Calculated properties

Formula; Symmetry; Case; Theory; Remark; Computed E_g^dir [eV]
orthorhombic Ag₂GeTe₃; Cmc2₁; -; DFT-PBEsol; doubtful: the gap is so narrow that the bands may be crossed or inverted; 0.127
LaAlP2O6; R-3m; at 5 GPa; LC-ωPBE; -; 9.803